La5Au (P4/mmm), (110) surface, 7.9 Å film | r2SCAN | work function: 2.88 eV
CoPdAu$_{2}$Ni$_{3}$ (Imm2, #44) | HISS | largest spin moment on one atom: 2.420 μB
UBC (Cmcm), (100) surface, 3.6 Å film | HSE06 (remark: doubtful) | work function: 3.03 eV
L12-ordered CoPt$_{3}$ (111) surface, 6.6 Å thick layer | optB88-vdW | net magnetic moment: 0.75 μB/atom
MgCdSe$_{2}$ (Pmc2$_{1}$, #26), substitutional In on the Cd site (InCd), 1 of 8 replaced | TM (remark: doubtful: it includes the strain energy of another functional's geometry) | substitution energy: 1.08 eV
tribarium silicate (I4/mcm, #140), substitutional Fe on the Si site (FeSi), 1 of 4 replaced | r2SCAN | net spin moment of the cell: 4 μB | largest spin moment on one atom: 3.021 μB
Hf6InPb (P-6m2) | TM | volume: 21.4 Å³/atom
InGeS3 (P-31m) | PBEsol+D3(BJ) | elastic constant C13: 15.24 GPa | elastic constant C33: 46.74 GPa | elastic constant C44: 10.92 GPa | Poisson's ratio (Hill average): 0.271
RhAsTe (P2$_{1}$3, #198) | SCAN0 | calculated band gap: 1.82 eV
AgAs$_{2}$ (001) surface (P2$_{1}$/c, #14), 15.4 Å thick layer | PBEsol | surface energy: 0.84 J/m2
Rh$_{2}$Pd$_{7}$ (P$\bar{3}$1m, #162), neutral antisite Pd on the Rh sublattice (PdRh), 27-atom simulation cell, Pd-rich chemical potentials | PET-OMAD-S (machine-learned potential) | formation energy: 0.10 eV
Pt$_{2}$Cu$_{3}$Zn$_{3}$ (Pmmm, #47), neutral Zn-site vacancy (VZn) (site 1 of 3), 32-atom supercell, referenced to the pure elements | r²SCAN+SOC (remark: doubtful: it includes the strain energy of another functional's geometry) | formation energy: 1.60 eV
In$_{2}$GaPAs$_{2}$ (Pm, #6), neutral antisite In on the Ga sublattice (InGa) (next to 3 As and 1 P), 24-atom supercell, referenced to the pure elements | HSE06 (remark: doubtful: it includes the strain energy of another functional's geometry) | formation energy: 0.12 eV
SnGeSSe (P21/m), sheet, 1 layer | HSE06@PBE | calculated band gap: 1.39 eV
Na2AcBiSe4 (P2/m), neutral Se vacancy (next to 1 Ac, 2 Bi and 3 Na), 32-atom cell | r2SCAN | mean outward shift of the defect site's first shell of neighbours: 0.058 Å | largest shift of a host atom: 0.443 Å
thortveitite (scandium disilicate), substitutional Zn on the Si site (ZnSi), 1 of 8 replaced | LDA | net spin moment of the cell: 2 μB | largest spin moment on one atom: 0.619 μB
Mg2Pd (I4/mcm), (101) surface, 8.4 Å film | PBEsol | density of states within about 0.2 eV of the Fermi level: 0.386 states/eV per atom
CoPdNi2 (Cm), neutral Co-on-Pd antisite, 36-atom cell, from the pure elements | r²SCAN+rVV10 (remark: doubtful: it includes the strain energy of another functional's geometry) | formation energy: -0.11 eV
rock-salt americium phosphide (001) surface, 14.0 Å thick layer | LDA | calculated band gap: 0.00 eV
Zr$_{10}$MnSb$_{5}$ (C2, #5), neutral Sb-site vacancy (VSb) (next to 10 Zr), 32 atoms per supercell | EV93 | density of states within about 0.4 eV of the Fermi level: 0.931 states/eV per atom | spin polarisation near the Fermi level: 3.70 % | net spin moment of the cell: 4.697 μB | largest spin moment on one atom: 3.008 μB
NaLiZnTe$_{2}$ (P3m1, #156) | PET-MAD-S 1.6 (machine-learned potential) | bulk modulus: 27 GPa
willemite-type zinc germanate, substitutional Ga on the Ge site (GaGe), 1 of 6 replaced | OFR2 (remark: doubtful: it includes the strain energy of another functional's geometry) | substitution energy: 1.70 eV
Ag$_{2}$SbTe$_{2}$Se (110) surface (Cmc2$_{1}$, #36), 12.4 Å thick layer | HSE06 | density of states within about 0.2 eV of the Fermi level: 0.349 states/eV per atom
TiV3 (Fm-3m), Hf substituting for Ti, 1 in 8 | HSE06 | substitution energy: 0.54 eV
Nb8W (I4/mmm), (110) surface, 6.9 Å film | GAM | work function: 4.44 eV
Ag$_{7}$Sn$_{3}$ (C2/m, #12) | vdW-DF-cx (remark: doubtful: it includes the strain energy of another functional's geometry) | formation energy: -0.02 eV/atom
Ga$_{6}$In$_{2}$As$_{7}$Sb (Cm, #8) | PBEsol | calculated band gap: 0.00 eV
V$_{3}$WAl$_{2}$C$_{2}$ (11$\bar{2}$0) surface (P3m1, #156), 4.4 Å thick layer | SOGGA (remark: doubtful: it includes the strain energy of another functional's geometry) | surface energy: 3.11 J/m2
VMnIr$_{2}$ (P4/mmm, #123), substitutional Rh on the Ir site (Rh$_{Ir}$), 1 of 16 replaced | r2SCAN (remark: doubtful) | substitution energy: 0.18 eV
In2Al3N5 (C2), (100) surface, 14.6 Å film | r²SCAN+D3(BJ) | surface energy: 3.08 J/m2
MgLa$_{4}$Zn$_{3}$ (Pmmm, #47) | r2SCAN | density of states within about 0.4 eV of the Fermi level: 0.946 states/eV per atom
TbPd2Ge2 (I4/mmm), (100) surface, 4.2 Å film | PBEsol | surface energy: 1.32 J/m2